Cu5NiRu2 (C2/m) (pressurized to 20 GPa) was studied in PET-OMat-S (machine-learned potential), where its atomic volume equals 11.4 Å³/atom. URhGa5 (P4/mmm) (+0.8% uniaxial strain along [100]) was studied in PBEsol, where its atomic volume equals 17.4 Å³/atom.